First-principles data

HSE06 + SOC run on Ba₃AsN in C2/m, #12, conduction electrons finished: thermopower at 300 K for a doping level of 1e+18 cm⁻³ = -431 μV K⁻¹, thermopower at 300 K for a doping level of 1e+19 cm⁻³ = -250 μV K⁻¹, thermopower at 300 K for a doping level of 1e+20 cm⁻³ = -124 μV K⁻¹, thermopower at 300 K for a doping level of 1e+21 cm⁻³ = -42 μV K⁻¹
DFT (r2SCAN) run on FeScIrO₆ in P3̄1c, #163 finished: Curie point temperature = 344 K, mean-field ordering temperature = 505 K, asymptotic Curie temperature = -500 K, magnon bandwidth = 95 meV, Dsw = 498 meV Å², exchange constant A = 4.1 pJ/m
HSE06 + SOC run on Mg₄CdSe₅ in P3m1, #156, p-type carriers finished: maximum S²σ/τ at 300 K = 1.9 ×10¹⁰ W/(m K² s), maximum S²σ/τ at 600 K = 6.0 ×10¹⁰ W/(m K² s), maximum S²σ/τ at 900 K = 11 ×10¹⁰ W/(m K² s)
DFT (r2SCAN) run on Cr₄Fe in C2/m, #12 finished: EFG Vzz (Fe) = 0.16 ×10²¹ V/m², ηQ(Fe) = 0.66
DFT (r2SCAN) run on Fe₃Co in Cmmm, #65 finished: 66 component of the elastic stiffness tensor in Voigt notation = 90.3 GPa
DFT (r2SCAN) run on YAuO in P4/nmm, 197Au Mössbauer spectrum finished: Mössbauer quadrupole splitting of gold = 1.63 mm/s, EFG Vzz (Au) = 15.3 ×10²¹ V/m², ηQ(Au) = 0.00
r²SCAN+rVV10 run on BaLaAuTe₂Se in Cmcm, #63 finished: EFG Vzz (Au) = -8.68 ×10²¹ V/m², ηQ(Au) = 0.41, magnitude of the Au quadrupole coupling constant = 115 MHz, highest Au NQR frequency = 59.0 MHz
r²SCAN + SOC run on YZnGe in P6₃/mmc, #194 (remark: The undoped crystal's own electrons and holes change the coefficient by 10 μV/K or more up to 10²¹ per cm³ at 300 K, up to 10²¹ at 600 K and up to 10²¹ at 900 K, and the second set's often at heavier doping and lower temperature too. Those values, of which some even have their sign reversed, hang on the overlap, and on giving electrons and holes the same relaxation time. r2SCAN can close a real gap. HSE06 gives these bands no gap) finished: intrinsic Seebeck coefficient at 300 K with DOS scattering = -2 μV K⁻¹, intrinsic Seebeck coefficient at 600 K with DOS scattering = -2 μV K⁻¹, intrinsic Seebeck coefficient at 900 K with DOS scattering = -2 μV K⁻¹
r²SCAN+rVV10 with HSE06 band edges run on I4/mmm Bi2O2Se(101) on P42/mnm TiO2(110) (remark: this method missed its lab check) finished: conduction band offset Ec(Bi₂O₂Se) − Ec(TiO₂) = 0.03 eV
r²SCAN+rVV10 run on Ba₂MgSnS₅ in Cmc2₁, #36 finished: Ba RMS displacement per axis at 298 K = 0.105 Å, Mg RMS displacement per axis at 298 K = 0.119 Å, Sn RMS displacement per axis at 298 K = 0.104 Å, S RMS displacement per axis at 298 K = 0.115 Å
DFT (r2SCAN) run on Pd₁₂Cu₅Au in C2/m, #12 finished: EFG Vzz (Au) = -4.63 ×10²¹ V/m², ηQ(Au) = 0.32, magnitude of the Au quadrupole coupling constant = 61.2 MHz, highest Au NQR frequency = 31.1 MHz
r²SCAN+rVV10 shifted to the HSE06 gap run on TiICl₃ in P2₁/m, #11 finished: direct optical absorption onset E_onset at 10 μm⁻¹ = 3.49 eV
DFT (r2SCAN) run on RbBaFeH₆ in F4̄3m, #216 finished: heat of formation = -0.3 eV/atom
DFT (r2SCAN) run on Cs2MnPo2 in Ibam finished: smallest spin wave velocity = 0.36 km s⁻¹
r²SCAN+U shifted to the HSE06 gap run on MgNi4O5(O2)2 in P2/c finished: direct optical absorption coefficient α at λ = 589 nm = 34 per μm
DFT (r2SCAN) run on Zr₄IrCu in Cmmm, #65 finished: EFG Vzz (Ir) = -7.76 ×10²¹ V/m², ηQ(Ir) = 0.72, magnitude of the Ir quadrupole coupling constant = 153 MHz, highest Ir NQR frequency = 82.9 MHz
r²SCAN + SOC run on CoIn2Sn in Cmcm finished: magnetocrystalline anisotropy energy per unit volume = 0.048 MJ/m³, magnetic anisotropy energy (MAE) = 0.026 meV per magnetic atom
PBE+D3 run on rock-salt LiI finished: highest zone-centre mode frequency (LO/TO splitting included) = 292 cm-1, Γ-point LO phonon wavenumber = 292 cm-1
r²SCAN with HSE06 band edges run on RbHfF₅ in Cmce, #64, Al_Hf defect, in the growth that favours it most finished: E_form at the VBM (q = 0) = 1.56 eV, E_form at the VBM (q = -1) = 4.59 eV
DFT (r2SCAN) run on BaTi5O11 in P21/c, neutral Ti vacancy, site 4e at 0.29 0.66 0.05, Ti-rich finished: E_form = 12.3 eV
r²SCAN + SOC run on VMn₁₁Ga₂Al₂ in R3̄m, #166 finished: magnetocrystalline anisotropy energy per unit volume = -0.12 MJ/m³, magnetic anisotropy energy (MAE) = -0.014 meV per magnetic atom
DFT (r2SCAN) run on TaNi4Pd in F-43m finished: Curie point temperature = 46 K, mean-field ordering temperature = 77 K, asymptotic Curie temperature = 77 K
DFT (r2SCAN) run on Ca₅Au₂Sn in I4/mcm, #140, 197Au Mössbauer spectroscopy finished: Mössbauer quadrupole splitting of gold = -1.31 mm/s, EFG Vzz (Au) = -12.3 ×10²¹ V/m², ηQ(Au) = 0.22
DFT (r2SCAN) run on Ba8Au2S in C2/m finished: EFG Vzz (Au) = -6.17 ×10²¹ V/m², ηQ(Au) = 0.22, magnitude of the Au quadrupole coupling constant = 81.6 MHz, highest Au NQR frequency = 41.1 MHz, ηQ(S) = 0.25
DFT (r2SCAN) run on a-AlN, Se_Al defect, mean over sites (remark: the same calculation in HSE06 failed its lab check in oxides; a learned potential made the glass) finished: E(2+/3+) - E_VBM = -0.35 eV, E(+/2+) - E_VBM = -0.32 eV, E(0/+) - E_VBM = 0.81 eV, E(+/3+) - E_VBM = -0.33 eV, E(0/2+) - E_VBM = 0.24 eV
r²SCAN+rVV10 run on K₂HgO₂ (001) [I4/mmm] on a ZnGa₂O₄ (100) [Fd3̄m] substrate finished: shortest interfacial contact distance = 2.84 Å
DFT (r2SCAN) run on NiGaS2 in I212121 finished: Ni RMS displacement per axis at 0 K = 0.049 Å, Ga RMS displacement per axis at 0 K = 0.044 Å, S RMS displacement per axis at 0 K = 0.049 Å
hybrid DFT (HSE06) run on Cs₃NaV₂Cl₉ in C2/m, #12 finished: calculated min. direct gap = 0.54 eV
DFT (r2SCAN) run on SrAuIn₄ in Cmcm, #63, 197Au Mössbauer spectroscopy finished: Mössbauer quadrupole splitting of gold = 0.30 mm/s, EFG Vzz (Au) = 2.68 ×10²¹ V/m², ηQ(Au) = 0.49
r²SCAN + SOC run on Mn3Rh4Al in Pmmm finished: magnetocrystalline anisotropy energy per unit volume = 0.22 MJ/m³, magnetic anisotropy energy (MAE) = 0.050 meV per magnetic atom
r²SCAN + SOC run on BaSrGe in Pnma, #62, p-type carriers (remark: The undoped crystal's own electrons and holes change the coefficient by 10 μV/K or more up to 10¹⁸ per cm³ at 300 K, up to 10¹⁹ at 600 K and up to 10²⁰ at 900 K, and the second set's often at heavier doping and lower temperature too. Those values, of which some even have their sign reversed, hang on the gap, and on giving electrons and holes the same relaxation time. r2SCAN usually makes a gap too narrow. HSE06 gives these bands a gap of 0.36 eV) finished: thermopower at 300 K for a doping level of 1e+21 cm⁻³ = 37 μV K⁻¹
r²SCAN + SOC run on CaV₂O₄ in C222₁, #20 finished: magnetocrystalline anisotropy energy per unit volume = 0.15 MJ/m³, magnetic anisotropy energy (MAE) = 0.035 meV per magnetic atom